Calculated properties

Within r2SCAN+rVV10, Co3 supported on (2×1)-reconstructed Si0.5Ge0.5(100) with a single H bonded to each atom of every surface dimer (minimum-energy geometry found, adsorbate–surface reaction allowed) (remark: an atom lies within the surface; it reacts with the surface, and a lower structure may well be missing) is found to have a d_min(Si_surf) of 2.18 Å, a Σq_Bader over the cluster atoms of -1.03 e and a μ_spin(cluster), Hirshfeld of 2.5 μ_B.